DFT results

## Cu in Fm-3m, no. 225, substitutional Nb on the Cu site at the 1/2⟨110⟩ 60° dislocation, slip vector 1/2⟨110⟩ on (111), line sense along ⟨110⟩, one defect per 7.6 Å of dislocation length
GGA-PBEsol results
bulk value of the shortest Nb bond length: 2.55 angstrom
Lowdin charge of Nb, bulk: -0.55 e